rutile TiO2 with 1 substitutional Zn_Ti and 1 interstitial Zn in 8 formula units, lowest-energy ordering found, stress-free lattice, symmetry P1, ideal rutile axes chosen so that a ≤ b, single domain, mechanically clamped response at 0 K / DFT (PBEsol) (remark: the same calculation in r2SCAN+rVV10 missed its lab check; functionals give different forms of the rutile cell; functionals disagree over twofold along one direction; functionals disagree on whether it's polar; the cell is polar, so this may be a frozen ferroelectric's response; undoped rutile TiO2 comes out much too soft) / lowest principal static k-value 14.1 / intermediate principal static dielectric constant 49.4 / highest principal value of the static permittivity tensor 60.1
(Na, Nb) co-substituted perovskite BaTiO3 (4 Na on Ba sites and 4 Nb on Ti sites per 8 formula units), one special quasirandom structure, stress-free, SG Cc, pseudocubic axes a ≤ b ≤ c, single domain, 0 K, clamped / DFT (LDA) (remark: the same calculation in r2SCAN+rVV10 missed its lab check; the cell is polar, so this may be a frozen ferroelectric's response) / lowest principal static k-value 57.6 / intermediate principal static dielectric constant 90.3 / highest principal value of the static permittivity tensor 115
anatase TiO2 co-doped with 1 In and 1 Sb on Ti sites per 16 formula units, lowest-energy arrangement found, relaxed stress-free, SG Pm, a ≤ b per the ideal anatase lattice, single domain at 0 K with strain fixed / DFT (LDA) (remark: the same calculation in r2SCAN+rVV10 missed its lab check; a very soft mode makes the permittivity uncertain along one axis; functionals disagree on whether it's polar; the cell is polar, so this may be a frozen ferroelectric's response) / lowest principal static k-value 23.7 / intermediate principal static dielectric constant 49.6 / highest principal value of the static permittivity tensor 131
rutile TiO2 with 2 Zn for Ti and 4 Ta for Ti in 12 formula units, lowest arrangement found, stress-free, space group Cmmm, the ideal rutile cell's axes a ≤ b, single domain at 0 K and fixed strain / DFT (LDA) (remark: the same calculation in r2SCAN+rVV10 missed its lab check; undoped rutile TiO2 comes out much too soft) / lowest principal static k-value 76.3 / intermediate principal static dielectric constant 93.7 / highest principal value of the static permittivity tensor 123
rock-salt MgO:Zr,Li with 2 Zr_Mg and 4 Li_Mg in 16 formula units, lowest-energy arrangement found, stress-free relaxation, SG C2/m, pseudocubic axes chosen so a ≤ b ≤ c, single domain at 0 K with strain fixed / r2SCAN+rVV10 with PBEsol's Born charges and ε∞ (remark: this method missed its lab check; r2SCAN+rVV10 misses the rise in permittivity seen in real (Be,Mg)O films) / lowest principal static k-value 12.9 / intermediate principal static dielectric constant 13.1 / highest principal value of the static permittivity tensor 14.0
anatase TiO2 co-doped with 1 Bi on Ti and 1 F on O sites per 16 formula units, lowest-energy arrangement found, relaxed stress-free, SG Pm, a ≤ b per the ideal anatase lattice, single domain at 0 K with strain fixed / DFT (PBEsol) (remark: the same calculation in r2SCAN+rVV10 missed its lab check; functionals give different space groups; the cell is polar, so this may be a frozen ferroelectric's response) / lowest principal static k-value 28.0 / intermediate principal static dielectric constant 54.5 / highest principal value of the static permittivity tensor 61.1
(Na, F) co-substituted perovskite BaZrO3 (1 Na on Ba sites and 1 F on O sites per 8 formula units), lowest-energy supercell configuration found, free of stress, orthorhombic Amm2, pseudocubic cell edges a ≤ b ≤ c, single domain at 0 K, clamped cell / DFT (PBEsol) (remark: the same calculation in r2SCAN+rVV10 missed its lab check; a very soft mode makes the permittivity uncertain along one axis; the cell is polar, so this may be a frozen ferroelectric's response; its symmetry isn't settled) / lowest principal static k-value 55.0 / intermediate principal static dielectric constant 58.6 / highest principal value of the static permittivity tensor 201
Si-doped BaZrO3 perovskite (1 Si replacing Zr per 8 f.u.), zero stress, P1, pseudocubic a ≤ b ≤ c, monodomain, 0 K, clamped / DFT (PBEsol) (remark: the same calculation in r2SCAN+rVV10 missed its lab check; functionals disagree over twofold along one direction; functionals disagree on how polar it is; the cell is polar, so this may be a frozen ferroelectric's response; its symmetry isn't settled) / lowest principal static k-value 60.7 / intermediate principal static dielectric constant 66.3 / highest principal value of the static permittivity tensor 72.9
perovskite SrHfO3 with 1 In for Hf and 1 Ta for Hf in 8 formula units, lowest arrangement found, stress-free, space group P-1, pseudocubic axes a ≤ b ≤ c, single domain at 0 K and fixed strain / DFT (PBEsol) (remark: the same calculation in r2SCAN+rVV10 missed its lab check) / lowest principal static k-value 27.5 / intermediate principal static dielectric constant 32.9 / highest principal value of the static permittivity tensor 34.3
rutile TiO2 codoped with 1 Sc_Ti and 1 P_Ti per 16 f.u., lowest arrangement found, stress-free, space group Fmmm, the ideal rutile cell's axes a ≤ b, single domain at 0 K and fixed strain / DFT (LDA) (remark: the same calculation in r2SCAN+rVV10 missed its lab check; a very soft mode makes the permittivity uncertain along one axis; functionals disagree on whether it's polar; undoped rutile TiO2 comes out much too soft) / lowest principal static k-value 107 / intermediate principal static dielectric constant 357 / highest principal value of the static permittivity tensor 410
(110)-oriented CaTiO3/CaZrO3 perovskite superlattice, (1/1) cation-plane superlattice, fully relaxed to zero stress, SG P21/c, pseudocubic setting a ≤ b, single-domain, 0 K, constant strain / r2SCAN+rVV10 with PBEsol's Born charges and ε∞ (remark: this method missed its lab check; r2SCAN+rVV10 overestimates undoped CaTiO3's permittivity) / lowest principal static k-value 26.3 / intermediate principal static dielectric constant 36.6 / highest principal value of the static permittivity tensor 39.3
rutile TiO2 codoped with 1 In_Ti and 1 P_Ti per 16 f.u., minimum-energy arrangement among those tried, cell and ions relaxed to zero stress, Cm, a ≤ b along the undistorted rutile axes, single-domain state, fixed cell, 0 K / DFT (LDA) (remark: the same calculation in r2SCAN+rVV10 missed its lab check; the cell is polar, so this may be a frozen ferroelectric's response; undoped rutile TiO2 comes out much too soft) / lowest principal static k-value 99.0 / intermediate principal static dielectric constant 138 / highest principal value of the static permittivity tensor 214